Crystal, Space group, Case, Theory, Remark, Result
LaMnFeSi2, I-4m2, -, PET-OMat-S (machine-learned potential), -, formation energy per atom -0.58 eV atom⁻¹
tetragonal Cs2PtF4Cl2, I4/mmm, -, LDA, -, calculated minimum direct band gap 2.041 eV
tetragonal Pd4CuIn3, P4/mmm, "Pt(Pd) defect (8-fold site), 1 out of 16", LDA, -, electronic DOS in a window of about ±0.4 eV centered on the Fermi energy 0.352 states/eV per atom
orthorhombic Pd8InGa2, Immm, "(0 0 1) facet, slab thickness = 18.2 Å", HSEsol, -, electronic DOS in a window of about ±0.2 eV centered on the Fermi energy 0.276 states/eV per atom
monoclinic RhPoBr, C2/m, "sheet, 3-layer-thick film", r²SCAN+rVV10, -, E_vac − E_CBM 4.13 eV
trigonal FeCoNi2, P-3m1, "(11-20) facet, slab thickness = 4.9 Å", PBEsol, -, net spin moment 1.50 μB per atom
monoclinic RbCrCl3, C2/c, "(1 1 0) facet, slab thickness = 12.0 Å", HSEsol, not the ground state, net spin moment 0.80 μB per atom
Nb11W, Immm, -, r²SCAN, -, electronic DOS in a window of about ±0.4 eV centered on the Fermi energy 1.273 states/eV per atom
monoclinic Ge4S2SeTe, Cc, -, r²SCAN+rVV10, -, cell length a 7.584 Å; b 21.93 Å; c-axis lattice parameter 5.942 Å
triclinic SnHgS2, P-1, "(1 0 0) facet, slab thickness = 3.7 Å", r²SCAN, -, vacuum work function 5.72 eV
rhombohedral VHf2TaC4, R-3m, -, WC, -, electronic DOS in a window of about ±0.4 eV centered on the Fermi energy 0.337 states/eV per atom
orthorhombic Zr3GeO, Cmcm, "(1 1 0) facet, slab thickness = 10.1 Å", LDA, -, vacuum work function 3.81 eV
tetragonal TaNb2, I4/mmm, "(0 0 1) facet, slab thickness = 9.8 Å", r²SCAN, -, surface formation energy 2.41 J/m2
orthorhombic NbNi2, Cmcm, "(1 0 0) facet, slab thickness = 7.8 Å", HSEsol, doubtful: it includes the strain energy of another functional's geometry, surface formation energy 2.89 J/m2
Zr4SnC2Sb, P-6m2, "neutral H interstitial, 32-atom cell, from the pure elements", r²SCAN, -, formation energy 0.43 eV
rhombohedral RaGa2Br6, R3, "sheet, 2-layer-thick film", rev-vdW-DF2, doubtful, E_vac − E_CBM 3.70 eV
SrTa2Nb2O6, P4/mmm, "neutral O vacancy (2-fold site), 33-atom cell", r²SCAN-L, -, electronic DOS in a window of about ±0.4 eV centered on the Fermi energy 0.287 states/eV per atom
tetragonal Ca2Mg5Y, I4/mmm, "(1 0 0) facet, slab thickness = 8.0 Å", r²SCAN+D3(BJ)-ATM, doubtful, electronic DOS in a window of about ±0.2 eV centered on the Fermi energy 0.718 states/eV per atom
cubic Mo3Cr, Pm-3n, "Mn(Cr) defect, 1 out of 8", MACE-MPA-0 (machine-learned potential), -, ΔE_sub -0.44 eV
orthorhombic MoReS3Te, Pmn21, "sheet, 1L", r²SCAN+D3(BJ)-ATM, -, cleavage energy E_cl 0.39 J/m2
rhombohedral Pd2Te3, R-3c, "(10-11) facet, slab thickness = 11.5 Å", MGGAC, -, electronic DOS in a window of about ±0.2 eV centered on the Fermi energy 0.491 states/eV per atom
trigonal YZr3Al8, P3m1, -, r²SCAN+SOC, -, electronic DOS in a window of about ±0.4 eV centered on the Fermi energy 0.385 states/eV per atom
orthorhombic barium thiosilicate (Ba2SiS4), Ama2, -, DD-r²SCANH, -, calculated band gap 4.79 eV
TiMo2Al2, P4/mbm, "neutral Al vacancy, 30-atom cell", r²SCAN+SOC, -, electronic DOS in a window of about ±0.4 eV centered on the Fermi energy 0.425 states/eV per atom
rhombohedral tungsten diboride (WB2), R-3m, "(11-20) facet, slab thickness = 11.7 Å", HISS+SOC, -, electronic DOS in a window of about ±0.2 eV centered on the Fermi energy 0.133 states/eV per atom
plumboselite (Pb3SeO5), -, "In(Se) defect, 1 out of 4", r²SCAN+rVV10, -, total spin moment per cell 1 μB; largest on-site spin moment 0.296 μB
orthorhombic Ta2NbW9, Immm, -, r²SCAN, -, crystal density 17.90 g/cm3; avg. NN distance r_NN 2.764 Å; cell length a 4.520 Å; b 6.391 Å; c-axis lattice parameter 13.55 Å; avg. distance from Ta to its 8 NNs 2.768 Å
PtPd8, I4/mmm, "(001) surface, 3.9 Å film", r²SCAN, -, electronic DOS in a window of about ±0.2 eV centered on the Fermi energy 1.938 states/eV per atom
cubic NbW2, Fd-3m, "Sc(Nb) defect, 1 out of 8", PBEsol, -, electronic DOS in a window of about ±0.4 eV centered on the Fermi energy 0.817 states/eV per atom
rhombohedral Al2NP, R3m, "(11-20) facet, slab thickness = 8.7 Å", r²SCAN, -, ionisation energy 5.16 eV
triclinic SnGe13, P1, "Sn(i)⁰ defect, 28 atoms/cell", PBEsol, doubtful: a label or description may not fit the structure that was computed, electronic DOS in a window of about ±0.4 eV centered on the Fermi energy 0.213 states/eV per atom
tetragonal SnC5Si2, I-4, -, revTPSS, -, calculated band gap 0.84 eV